DFT results

According to r2SCAN+rVV10, triclinic C8H14N6S2Zn [P-1, #2] has an electron density of states mass of 6.1 m_e, an effective density of conduction states at 300 K of 3.8e+20 per cm³, a distance to the next conduction band of 0.00 eV, a hole mass of 3.8 m_e, a hole density of states mass of 5.0 m_e and an effective density of valence states at 300 K of 2.8e+20 per cm³.

At the r2SCAN+U+rVV10 level, tetragonal Fr2NiCl5 [P4/mmm, #123] shows a sizes of spin moments (with spin-orbit coupling, Ni) of 1.11 μB.

At the DFT (r2SCAN) level, Au6InAl3 [P21/m] shows a states at the Fermi level of 0.27 per eV per atom.

According to DFT (r2SCAN), hexagonal Ca3RuIn3Sn2 [P-62m, #189] has a field gradient Vzz (Ca) of 0.91 ×10²¹ V/m², a field gradient's asymmetry (Ca) of 0.56, a quadrupole coupling size (Ca) of 0.894 MHz, a highest NQR line (Ca) of 0.185 MHz, a field gradient Vzz (Ru) of 0.92 ×10²¹ V/m² and a field gradient's asymmetry (Ru) of 0.02.